Calculated properties

LC-ωPBE-D3(BJ)/SMD//B3LYP-D4 predicts that the wet-etch step in which aqueous OH⁻ breaks the Si-Ge bond of the SiGe cluster model SiH(GeH₃)F-GeH₃ (associative pathway, 3 additional explicit waters, etchant concentration 1 mol/L) (remark: this method missed its lab check; rough, as its top isn't a saddle; ωB97M-V's barriers for Ge and SiGe are far above those from measured etch rates) has a Δ‡G at 25 °C (greatest increase from the reactants or any preceding local minimum) of 41.1 kJ mol⁻¹ and a log10 of the Eyring rate constant per bond (s⁻¹) at 25 °C and 1 M etchant of 5.6.
DLPNO-CCSD(T)/CBS//B3LYP-D4 plus ωB97M-V/SMD solvation predicts that the aqueous reaction between the OH⁻ anion and Si(OH)₃-H that breaks the Si–H bond (3 extra explicit H2O, [etchant] = 1 M, associative alternative to the lowest pathway found) (remark: this method missed its lab check) has a Δ‡G at 25 °C (greatest increase from the reactants or any preceding local minimum) of 56.9 kJ mol⁻¹.